When LaMg2CrH8 (P-3m1) is calculated with DFT (r2SCAN), the basal-plane hole effective mass is 1.5 m₀.
When ZrCuZnSn (Pmmm) is calculated with DFT (r2SCAN), the theoretical band gap Eg is 0.0 eV.